Computed values

NbC on nitride planes Al·Al·Al·Al·Al·Al·Al·Al·Al·Al·Ga on GaN at −0.7% strain, In in channel plane 4 by LDA (remark: planes in order from the GaN) -> sheet carrier density 16.7 10¹²/cm², barrier height (mean) 2.27 eV, minimum buckling height of the nitride planes 0.56 Å, 2DEG depth 7.59 Å, subband level spacing ΔE_sub 1.06 eV
MoN on GaN with an interlayer of ten aluminum nitride planes followed by one gallium nitride plane (strain −2%, indium in plane no. 2 of the channel) by LDA (remark: planes in order from the GaN) -> sheet carrier density 32.1 10¹²/cm², minimum buckling height of the nitride planes 0.57 Å, 2DEG depth 3.43 Å, subband level spacing ΔE_sub 1.09 eV
Zr on nitride planes Al·Al·Al·Al·Ga·Ga·Ga on GaN at +0.5% strain, In in channel plane 4 by PBEsol (remark: planes in order from the GaN) -> sheet carrier density 11.3 10¹²/cm², minimum buckling height of the nitride planes 0.56 Å, 2DEG depth 7.76 Å, subband level spacing ΔE_sub 0.952 eV
Hf on nitride planes Al·Al·Al·Al·Al·Al·Al·Al·Al·Al·Al on GaN at +0% strain, Al in channel plane 7 by PBE (remark: planes in order from the GaN) -> sheet carrier density 29.6 10¹²/cm², barrier height (mean) 1.25 eV, minimum buckling height of the nitride planes 0.57 Å, 2DEG depth 11.8 Å, subband level spacing ΔE_sub 0.221 eV
TiN on 14 monolayers of aluminum nitride on GaN at a strain of −2.4% with indium in channel monolayer 2 by PBE (remark: planes in order from the GaN) -> sheet carrier density 31.4 10¹²/cm², barrier height (mean) 1.92 eV, minimum buckling height of the nitride planes 0.61 Å, 2DEG depth 3.74 Å, subband level spacing ΔE_sub 1.08 eV
TaC on nitride planes Al·Al·Al·Al·Al·Al·Al·Al·Al·Al·Al·Al on GaN at −2.4% strain, In in channel plane 3 by LDA (remark: planes in order from the GaN) -> sheet carrier density 21.2 10¹²/cm², barrier height (mean) 2.28 eV, minimum buckling height of the nitride planes 0.58 Å, 2DEG depth 5.62 Å, subband level spacing ΔE_sub 1.21 eV
TiC on nitride planes Al·Al·Al·Al·Al·Al·Al·Al·Al·Al·Al·Al·Al on GaN at +0% strain, In in channel plane 5 by LDA (remark: planes in order from the GaN) -> sheet carrier density 24.2 10¹²/cm², barrier height (mean) 2.19 eV, minimum buckling height of the nitride planes 0.55 Å, 2DEG depth 9.41 Å, subband level spacing ΔE_sub 0.847 eV
HfN on nitride planes Al·Al·Al·Al·Al·Al·Al·Al·Al·Al·Al·Ga·Ga on GaN at −1% strain by LDA (remark: planes in order from the GaN) -> sheet carrier density 32.5 10¹²/cm², barrier height (mean) 1.34 eV, minimum buckling height of the nitride planes 0.56 Å, 2DEG depth 10.3 Å, subband level spacing ΔE_sub 0.306 eV
NbN-gated AlN/GaN under −2.4% strain with a 12 ML barrier and In incorporated in channel monolayer 3 by PBE (remark: planes in order from the GaN) -> sheet carrier density 30.5 10¹²/cm², barrier height (mean) 1.83 eV, minimum buckling height of the nitride planes 0.61 Å, 2DEG depth 5.92 Å, subband level spacing ΔE_sub 1.19 eV